compound; symmetry; case; measured; theory; result
orthorhombic SnScCuS3(110); Cmc2_1; -; -; DFT (r2SCAN); surface formation energy 0.5 J m⁻²
monoclinic Cr3AlLi4O8; P2/m; -; -; r²SCAN+U; "largest site-resolved magnetic moment 2.41 Bohr magnetons; saturation magnetization 0.00 T; energy of the lowest non-ferromagnetic order relative to the ferromagnetic state -50 meV per magnetic atom"
rhombohedral SnBi2Te4; R-3m; -; -; strained cells' levels (r²SCAN, without spin-orbit coupling); deformation potential constant E1 for electrons 3.5 eV
monoclinic SnCdCu2TeS3; Cm; -; -; hybrid DFT (HSE06); "computed minimum vertical gap between the valence and conduction bands 0.95 eV; crystallographic density Dx 5.13 g/cc; formation energy with respect to competing phases 28 meV per atom"
wurtzite magnesium telluride; -; -; band gap 3.49 eV (β, wurtzite, direct); G0W0 with spin-orbit coupling; computed E_gap 4.1 eV
monoclinic dithallium tritelluride(11-1); C2/c; -; -; DFT (r2SCAN); surface formation energy 0.2 J m⁻²
inverse Heusler AlFeCo2; F-43m; double counting: fixed, bands: r2scan, kelvin: 600, wavelength: 5000; -; r²SCAN+DMFT at 600 K with a fixed double counting; "computed paramagnetic-state gap in the dynamical mean-field theory calculation of optical properties 0.0 eV; 5000 nm optical reflectivity within DMFT 81 %; α_DMFT(λ = 5000 nm) 23.7 per μm; DMFT optical spectral weight below 0.5 eV relative to band theory 103 %; DMFT solar absorptance of a flat surface 37 %; visible light transmittance of a 10 nm metal film (DMFT) 26 %"
rhombohedral In3PbO6; R-3; -; -; DFT (r2SCAN); V/N 14 Å3/atom
Na13Cd3; Amm2; -; -; r²SCAN+rVV10, from the optical spectrum; Drude plasma frequency 3.73 eV
monoclinic CaK2P2O6; C2/m; -; -; DFT (r2SCAN); V/N 15 Å3/atom
CoMn2O4; I41/amd; -; -; hybrid DFT (HSE06); computed minimum vertical gap between the valence and conduction bands 2.36 eV
AgMg2AlSe4; I-42m; -; -; DFT (r2SCAN); phonon thermal conductivity along the c axis at 300 K from r2SCAN Boltzmann transport calculations 2.67 W m-1 K-1